B1 indium phosphide, uniaxially strained by -2.25% along [111]
functional: LDA
lowest zone-centre optic mode frequency (negative when imaginary): 178.4 1/cm

KGeBi (space group R3m)
functional: PET-OMat-S (machine-learned potential)
lowest zone-centre optic mode frequency (negative when imaginary): 72.56 1/cm